Computed values

Q: What does PET-OMat-S (machine-learned potential) give for Al$_{2}$BaTe$_{4}$ (I422, No. 97)?
A: The bulk modulus is 21 GPa.

Q: What does DFT-PBE give for GePd$_{3}$Si$_{2}$Ti$_{3}$ (P$\bar{6}$2m, No. 189) (biaxial ε$_{∥}$ = -1.2%, (0001) plane)?
A: The density of states within about 0.2 eV of the Fermi level is 0.556 states/eV per atom, the energy relative to the unstrained cell is 3.118 meV/atom and the mean in-plane stress, positive in tension is -2.716 GPa.

Q: What does GW (G₀W₀@PBE) give for cubic SZn (-2.4% strain applied along the [110] axis)?
A: The calculated band gap is 3.05 eV.
In experiments on unstrained SZn (sphalerite, F-43m), the band gap is 3.6 eV (at Γ).

Task: estimate the rev-vdW-DF2 result for InN (P6$_{3}$/mmc, No. 194).
Answer: bulk modulus 150 GPa
In the lab, InN (wurtzite, P63mc) shows a bulk modulus of 139 GPa (X-ray).

Task: estimate the PET-MAD-S 1.6 (machine-learned potential) result for a sheet of ZnCl2 (+1% biaxial strain in its plane).
Answer: lowest optical phonon at the zone centre (negative if imaginary) 120.7 cm⁻¹

Q: What does PET-MAD-S 1.6+D3(BJ) (machine-learned potential) give for AgFLuN (R3m, No. 160)?
A: The formation energy is -1.68 eV per atom.

Task: estimate the DFT-PBEsol result for AgBi$_{2}$ (Cmcm, No. 63).
Answer: volume 27.7 Å³ per atom

Task: estimate the DFT-PBEsol result for Au$_{3}$Cu$_{3}$InSn$_{5}$ (P3m1, No. 156).
Answer: volume 20.3 Å³ per atom